DFT results

formula, symmetry, case, method, unit cell dimension a [Å], length of lattice vector c [Å], average distance from the dopant site to its 6 nearest neighbors [Å], volume change per atom [%]
ilmenite-type zinc metagermanate, "R-3, #148", "Ni on the Ge site (Ni_Ge), site fraction 1/8", DFT (r2SCAN), 4.956, 13.83, 1.880, -0.607